Crystal  Method  Remark  Thermochemical threshold Eth(0 K) [eV]
the gas-phase dissociative ionization e⁻ + AlCl(NMe2) → AlCl + NMe2⁺ (rearranged) + 2 e⁻  ωB97M-V//ωB97X-D3(BJ)  not checked against measurements  7.45